TaCuGe (space group P4/nmm) by DFT-r2SCAN -> room-temperature resistivity 35 μΩ·cm